We ran DFT (r2SCAN) on MnNiRhSn in F4̄3m, No. 216 and found that its density of states within about 0.2 eV of the Fermi level is 0.695 states/eV per atom, its mean Fermi velocity is 4.304 10⁵ m/s, its spin polarisation near the Fermi level is -45.26 % and its largest spin moment on one atom is 3.921 μB.
We ran DFT (PBE) on C₃TaZr₂ in I4/mmm, No. 139 (keeping the TaZr₂N₃ lattice) and found that its density of states within about 0.2 eV of the Fermi level is 0.228 states/eV per atom.
We ran r2SCAN+rVV10 on BiNi₃Sn in P6̄m2, No. 187 and found that its density of states within about 0.2 eV of the Fermi level is 0.581 states/eV per atom.
When CuGaS2 in P3m1 (+2% biaxial strain in the (10-10) plane) is calculated with DFT-LDA (remark: doubtful: the average over energy may be far from the value at the Fermi level itself, and can even change the other way), the density of states within about 0.2 eV of the Fermi level is 0.177 states/eV per atom.
We ran r2SCAN+rVV10 on MgSeSnTe in P6̄m2, No. 187 and found that its density of states within about 0.2 eV of the Fermi level is 0.520 states/eV per atom.
When ordered Si₂.₅Ge₀.₅C₂ in Cm, No. 8 is calculated with SCAN, the density of states within about 0.2 eV of the Fermi level is 0.110 states/eV per atom.
When hafnium nitride in Fm3̄m, No. 225 (keeping the TiN lattice) is calculated with revTPSS, the density of states within about 0.2 eV of the Fermi level is 0.242 states/eV per atom and the mean Fermi velocity is 12.88 10⁵ m/s.
When Nb2AsP in Imm2 (-1% uniaxial strain along [100]) is calculated with DFT-LDA (remark: doubtful), the density of states within about 0.2 eV of the Fermi level is 0.190 states/eV per atom.